Computed values

compound  case  method  remark  result
near-interface V_Si at Al₂O₃/4H-SiC(0001)  4.0 Å from the Al₂O₃/4H-SiC(000-1) interface (C face, interface 2), on the SiC side, site bonded to 4 C  HSE06  one site in one model; a metastable level; the defect moves or rebonds away from this site; includes a wider rearrangement of the stack; involves a charge that breaks a bond of the interface's own; not converged with the cell's size; this method missed its lab check  (+1/-3) charge transition level above the VBM of 4H-SiC 1.44 eV
amorphous In-Ga-Zn oxide (In:Ga:Zn = 3:1:1)  Ga atom (bonded to 4 O; 3.73 Å from the defect) at interstitial H (charge +1; as a hydroxyl; nearest metals Zn at 2.4 Å, In at 2.6 Å, In at 2.7 Å, In at 2.8 Å and In at 3.4 Å)  r2SCAN  not checked against measurements; a learned potential made the glass; without the cell's charged background, about 0.2 eV higher per unit of positive charge; with the core hole its sign may differ  Ga 1s XPS binding energy shift (initial-state approximation) referenced to the mean of all Ga sites in the defect-free film -0.08 eV; defect-induced initial-state shift in the Ga 1s binding energy of the same atom 0.01 eV